Computed values

Task: estimate the DFT-r2SCAN result for KNa$_2$BN$_2$ (I4/mmm, tetragonal).
Answer: frequency of the strongest IR mode 1690 cm-1, absolute infrared intensity of the most intense band 1551 km/mol, total intensity of the IR-active modes 2668 km/mol and ω$_{LO}$,max 1766 cm-1

Task: estimate the r²SCAN+U and HSE06 result for In2CrF6 (P-1).
Answer: frequency of the strongest IR mode 512 cm-1, absolute infrared intensity of the most intense band 696 km/mol, total intensity of the IR-active modes 2568 km/mol and ω$_{LO}$,max 599 cm-1

Task: estimate the DFT-r2SCAN result for Ba2MgGe2O7 (P-421m).
Answer: frequency of the strongest IR mode 314 cm-1, absolute infrared intensity of the most intense band 1332 km/mol, total intensity of the IR-active modes 6172 km/mol and ω$_{LO}$,max 853 cm-1

Q: What does r²SCAN+U and HSE06 give for BaMn(AsO$_4$)$_2$ (C2/m, monoclinic)?
A: The frequency of the strongest IR mode is 713 cm-1, the absolute infrared intensity of the most intense band is 2575 km/mol, the total intensity of the IR-active modes is 9855 km/mol and the ω$_{LO}$,max is 935 cm-1.

Q: What does DFT-r2SCAN give for AlVO$_4$ (P$\bar{1}$, triclinic)?
A: The frequency of the strongest IR mode is 732 cm-1, the absolute infrared intensity of the most intense band is 772 km/mol, the total intensity of the IR-active modes is 5941 km/mol and the ω$_{LO}$,max is 1084 cm-1.

Task: estimate the r²SCAN+rVV10 and r²SCAN result for RbLiCl2 (Cmcm).
Answer: frequency of the strongest IR mode 305 cm-1, absolute infrared intensity of the most intense band 200 km/mol, total intensity of the IR-active modes 678 km/mol and ω$_{LO}$,max 426 cm-1

Q: What does r²SCAN+U and HSE06 give for Ag2CuFeF7 (C2/c)?
A: The frequency of the strongest IR mode is 480 cm-1, the absolute infrared intensity of the most intense band is 594 km/mol, the total intensity of the IR-active modes is 2909 km/mol and the ω$_{LO}$,max is 582 cm-1.

Q: What does r²SCAN+rVV10 and r²SCAN give for SrYAgTe$_2$Se (Cmcm, orthorhombic)?
A: The frequency of the strongest IR mode is 128 cm-1, the absolute infrared intensity of the most intense band is 335 km/mol, the total intensity of the IR-active modes is 1286 km/mol and the ω$_{LO}$,max is 197 cm-1.

Task: estimate the r²SCAN and HSE06 result for Sr$_2$Ir(OH)$_8$ (P2$_1$/c, monoclinic).
Answer: frequency of the strongest IR mode 2945 cm-1, absolute infrared intensity of the most intense band 2919 km/mol, total intensity of the IR-active modes 14178 km/mol and ω$_{LO}$,max 3761 cm-1

Task: estimate the r²SCAN and HSE06 result for Gd$_3$BiO$_7$ (P$\bar{1}$, triclinic).
Answer: frequency of the strongest IR mode 285 cm-1, absolute infrared intensity of the most intense band 1468 km/mol, total intensity of the IR-active modes 8846 km/mol and ω$_{LO}$,max 648 cm-1

Q: What does DFT-r2SCAN give for KBS$_4$O$_{12}$Cl$_4$ (Cc, monoclinic)?
A: The frequency of the strongest IR mode is 935 cm-1, the absolute infrared intensity of the most intense band is 1275 km/mol, the total intensity of the IR-active modes is 10331 km/mol and the ω$_{LO}$,max is 1419 cm-1.

Q: What does r²SCAN+U and HSE06 give for MgMnO2 (R-3m)?
A: The frequency of the strongest IR mode is 342 cm-1, the absolute infrared intensity of the most intense band is 1511 km/mol, the total intensity of the IR-active modes is 2599 km/mol and the ω$_{LO}$,max is 652 cm-1.

Task: estimate the DFT-r2SCAN result for HoGaO$_3$ (Pnma, orthorhombic).
Answer: frequency of the strongest IR mode 321 cm-1, absolute infrared intensity of the most intense band 904 km/mol, total intensity of the IR-active modes 3858 km/mol and ω$_{LO}$,max 662 cm-1

Task: estimate the r²SCAN+rVV10 and r²SCAN result for CuAu-ordered CuAlSe$_2$.
Answer: frequency of the strongest IR mode 295 cm-1, absolute infrared intensity of the most intense band 723 km/mol, total intensity of the IR-active modes 895 km/mol and ω$_{LO}$,max 388 cm-1

Task: estimate the r²SCAN+U and HSE06 result for Sr$_2$FeAuO$_6$ (C2/m, monoclinic).
Answer: frequency of the strongest IR mode 569 cm-1, absolute infrared intensity of the most intense band 2190 km/mol, total intensity of the IR-active modes 11498 km/mol and ω$_{LO}$,max 694 cm-1

Task: estimate the r²SCAN+rVV10 and r²SCAN result for Ba$_3$OSe$_2$ (C2/c, monoclinic).
Answer: frequency of the strongest IR mode 293 cm-1, absolute infrared intensity of the most intense band 462 km/mol, total intensity of the IR-active modes 2484 km/mol and ω$_{LO}$,max 422 cm-1

Task: estimate the DFT-r2SCAN result for CsLiSO$_3$·2H$_2$O (Cm, monoclinic).
Answer: frequency of the strongest IR mode 3303 cm-1, absolute infrared intensity of the most intense band 2171 km/mol, total intensity of the IR-active modes 9757 km/mol and ω$_{LO}$,max 3465 cm-1

Task: estimate the r²SCAN and HSE06 result for Ba$_2$Cu$_5$F$_{14}$ (C2/c, monoclinic).
Answer: frequency of the strongest IR mode 455 cm-1, absolute infrared intensity of the most intense band 489 km/mol, total intensity of the IR-active modes 4303 km/mol and ω$_{LO}$,max 578 cm-1

Task: estimate the DFT-r2SCAN result for Li$_2$B$_3$O$_4$F$_3$ (P2$_1$2$_1$2$_1$, orthorhombic).
Answer: frequency of the strongest IR mode 1025 cm-1, absolute infrared intensity of the most intense band 1392 km/mol, total intensity of the IR-active modes 7750 km/mol and ω$_{LO}$,max 1492 cm-1

Task: estimate the r²SCAN+U and HSE06 result for Mn$_2$(BO$_3$)F (Pnma, orthorhombic).
Answer: frequency of the strongest IR mode 1202 cm-1, absolute infrared intensity of the most intense band 1441 km/mol, total intensity of the IR-active modes 4600 km/mol and ω$_{LO}$,max 1390 cm-1

Task: estimate the r²SCAN+rVV10 and r²SCAN result for Ga$_2$Te$_2$Se (Cc, monoclinic).
Answer: frequency of the strongest IR mode 262 cm-1, absolute infrared intensity of the most intense band 135 km/mol, total intensity of the IR-active modes 858 km/mol and ω$_{LO}$,max 280 cm-1

Task: estimate the DFT-r2SCAN result for BaSrAg$_2$Se$_2$F$_2$ (P4mm, tetragonal).
Answer: frequency of the strongest IR mode 210 cm-1, absolute infrared intensity of the most intense band 593 km/mol, total intensity of the IR-active modes 1880 km/mol and ω$_{LO}$,max 351 cm-1

Q: What does r²SCAN+U and HSE06 give for MgFeGeO$_4$ (Imma, orthorhombic)?
A: The frequency of the strongest IR mode is 348 cm-1, the absolute infrared intensity of the most intense band is 753 km/mol, the total intensity of the IR-active modes is 4269 km/mol and the ω$_{LO}$,max is 789 cm-1.

Q: What does DFT-r2SCAN give for LaZr$_2$F$_{11}$ (Ibam, orthorhombic)?
A: The frequency of the strongest IR mode is 464 cm-1, the absolute infrared intensity of the most intense band is 1480 km/mol, the total intensity of the IR-active modes is 6374 km/mol and the ω$_{LO}$,max is 643 cm-1.

Q: What does DFT-r2SCAN give for Mg2NF (I41/amd)?
A: The frequency of the strongest IR mode is 553 cm-1, the absolute infrared intensity of the most intense band is 730 km/mol, the total intensity of the IR-active modes is 2202 km/mol and the ω$_{LO}$,max is 699 cm-1.

Q: What does r²SCAN+rVV10 and r²SCAN give for Ba$_3$Sn$_2$S$_7$ (P2$_1$/c, monoclinic)?
A: The frequency of the strongest IR mode is 191 cm-1, the absolute infrared intensity of the most intense band is 378 km/mol, the total intensity of the IR-active modes is 3659 km/mol and the ω$_{LO}$,max is 416 cm-1.

Q: What does r²SCAN+rVV10 and r²SCAN give for K$_2$NaAlAs$_2$ (Ibam, orthorhombic)?
A: The frequency of the strongest IR mode is 264 cm-1, the absolute infrared intensity of the most intense band is 612 km/mol, the total intensity of the IR-active modes is 1279 km/mol and the ω$_{LO}$,max is 335 cm-1.

Task: estimate the r²SCAN+rVV10 and r²SCAN result for Sr$_4$BiPO (I4mm, tetragonal).
Answer: frequency of the strongest IR mode 331 cm-1, absolute infrared intensity of the most intense band 1167 km/mol, total intensity of the IR-active modes 3642 km/mol and ω$_{LO}$,max 366 cm-1

Q: What does PBEsol+U give for La2ZnRhO6 (P21/c)?
A: The frequency of the strongest IR mode is 526 cm-1, the absolute infrared intensity of the most intense band is 1193 km/mol, the total intensity of the IR-active modes is 9504 km/mol and the ω$_{LO}$,max is 628 cm-1.

Task: estimate the r²SCAN+rVV10 and r²SCAN result for Ba$_2$AuAs (Fm$\bar{3}$m, cubic).
Answer: frequency of the strongest IR mode 108 cm-1, absolute infrared intensity of the most intense band 1191 km/mol, total intensity of the IR-active modes 1198 km/mol and ω$_{LO}$,max 148 cm-1

Task: estimate the r²SCAN+U and HSE06 result for K$_3$Cr(OH)$_6$ (R$\bar{3}$c, rhombohedral).
Answer: frequency of the strongest IR mode 443 cm-1, absolute infrared intensity of the most intense band 500 km/mol, total intensity of the IR-active modes 4469 km/mol and ω$_{LO}$,max 3789 cm-1

Task: estimate the DFT-r2SCAN result for GaZrSbO$_6$ (P4$_2$nm, tetragonal).
Answer: frequency of the strongest IR mode 403 cm-1, absolute infrared intensity of the most intense band 2522 km/mol, total intensity of the IR-active modes 9061 km/mol and ω$_{LO}$,max 791 cm-1